DFT results

compound	case	method	remark	result
splitting of CH2C(C)C(CHC)CHCHCC* into co-products CCHCCHCHCC* and CH2CC* on the (10-11) face of ruthenium	-	RPBE//rev-vdW-DF2	not checked against measurements	ΔE_rxn (species adsorbed separately) -0.43 eV
amorphous SiO2 with 4.1 OH per nm² plus the O-MoO2Br* groups left by O-H* + MoO2Br2 → O-MoO2Br* + HBr	reaction MoO2Br* + H2 → MoHO2* + HBr, 1.45 nm² surface unit cell	ωB97M-V//r2SCAN+rVV10	not checked against measurements; one patch of a glass that a learned potential made; the reference surface relaxed to a lower form; the slab has a lower form	reaction energy with the products still adsorbed, referenced to the separated reactants 1.11 eV; ΔEr for non-interacting reactants going to non-interacting products 1.21 eV; desorption energy of the gaseous by-product 0.10 eV
bare Mo(110)	reaction [C6H5O]* + MoO2Cl2 → Cl* + [C6H5O]MoO2Cl* at a full inhibitor layer of phenol (bound by phenol → C6H5O* + ½ H2; 2.6 per nm²), 1.54 nm² cell	optB88-vdW//r2SCAN+rVV10	not checked against measurements	reaction energy with the products still adsorbed, referenced to the separated reactants -0.25 eV
the reaction BC* → B* + C* on Si-terminated TaSi2(10-12)	-	r2SCAN+rVV10//rev-vdW-DF2	not checked against measurements; the surface itself rearranges	ΔE_rxn (species adsorbed separately) 0.54 eV
*CH2 + *O → *CH + *OH on Rh(111)	-	RPBE//rev-vdW-DF2	not checked against measurements	ΔE_rxn (species adsorbed separately) -0.25 eV